Crystal	Symmetry	System	Functional	Remark	Result
clean InP(110)	-	reaction Si2H6(g) → SiH3* + SiH3* (dissociative adsorption; SiH3 goes to the In atom and SiH3 to the P atom) at two top atoms that face each other across a trough (bare In and bare P), 1.47 nm² cell	r2SCAN+rVV10	charges from the smooth valence density	summed Bader charge of the atoms from the gas phase at the TS 0.03 e; summed Bader charge of the atoms from the gas phase in the adsorbed-product state 0.41 e
vapour-phase ligand metathesis SiH2(CH3)2 + SiH4 → 2 SiH3CH3	-	-	PW6B95-D3(BJ)//ωB97X-D3(BJ)	not checked against measurements	enthalpy of the singlet transition state relative to the separated reactants at 298 K 276.5 kJ/mol
C	Fd-3m	S on C's site next to interstitial H, in its lowest form at each charge	DFT (r2SCAN)	-	Ω_rel for q = -1 with EF at the valence-band maximum 11.7 Å³; relaxation volume ΔV_rel of the -1 charge state, Fermi energy at the conduction band edge 10.9 Å³; minimum dE_f/dε over defect orientations for biaxial tensile strain in the (001) plane, q = -1, EF at the VBM -726 meV/%; (dE_f/dε_∥)_max over orientations, (001) biaxial strain, tension positive, q = -1, EF = E_VBM -520 meV/%; lowest slope of formation energy vs. tensile strain among defect orientations, uniaxial stress along [110], charge -1, Fermi level at the valence band maximum -599 meV/%; max. dE_f/dε over orientations (uniaxial stress ∥ [110], tensile ε > 0, q = -1, EF = E_VBM) -117 meV/%
4-layer GaS in the AbbA-BccB-AbbA-BaaB stacking order	-	site letters run upward through the stack, cations lowercase and anions uppercase	optB86b-vdW	not checked against measurements	interplanar spacing across the van der Waals gap between layers 1 and 2 from the bottom 3.128 Å; interplanar spacing across the van der Waals gap between layers 2 and 3 from the bottom 3.121 Å; interplanar spacing across the van der Waals gap between layers 3 and 4 from the bottom 3.158 Å
amorphous In-Zn oxide (In:Zn = 1:2)	-	O atom (bonded to 2 In and 2 Zn; 3.87 Å from the defect) at an O vacancy holding one H (charge +1; as H on metal; the missing O was bonded to 3 In and 2 Zn; nearest metals Zn at 1.9 Å, In at 2.1 Å, In at 2.5 Å, In at 2.7 Å and Zn at 2.7 Å)	DFT (r2SCAN)	such values missed their lab check; a learned potential made the glass	electric quadrupole coupling constant C_Q of the O-17 nucleus 4.44 MHz; electric-field-gradient (EFG) asymmetry η 0.82
TiI4 adsorbed on Al-terminated γ-TiAl(110) precovered with 6.6 C2H5 per nm²	-	1.37 nm² of surface per periodic cell	r2SCAN+rVV10//rev-vdW-DF2	the same calculation in rev-vdW-DF2 missed its lab check on clean surfaces; the surface itself rearranges; the energy of spin polarization is rev-vdW-DF2's; the program warned about an electronic state; may include a further rebuilding of the surface; the slab's lower magnetic state isn't used; it binds differently on the clean surface	ΔΔE_ads vs. clean surface (positive = weaker binding) 0.26 eV
ZB GaAs	-	B_Ga-V_As pair, charge 0, spin 1/2, about Cs symmetry, nucleus: Ga with 4 As at 2.44 to 2.49 Å, 3.9 Å from the atom with the most spin, mean of 2 alike	DD-PBE0 on HSE06 geometries	this charge is never the stable one	spin-up minus spin-down electron count in the atom's Voronoi cell 0.007 electrons
monoclinic HfO2	P21/c	Lu on Hf's site next to Ti on Hf's site, in its lowest form at each charge	hybrid DFT (HSE06)	not checked against measurements	change in defect formation energy at -1.5% volumetric strain under hydrostatic deformation, charge state -1, Fermi level at the VBM 24 meV; change in defect formation energy at +1.5% volumetric strain under hydrostatic deformation, charge state -1, Fermi level at the VBM -17 meV; change in defect formation energy at -2% biaxial strain in the (001) plane for charge state -1, with the Fermi level at the VBM 15 meV; change in defect formation energy at +2% biaxial strain in the (001) plane for charge state -1, with the Fermi level at the VBM -25 meV; strain-induced shift in formation energy for charge state q = -1 with EF at the valence band maximum, uniaxial stress along [100], ε = -1% 39 meV; strain-induced shift in formation energy for charge state q = -1 with EF at the valence band maximum, uniaxial stress along [100], ε = +1% -38 meV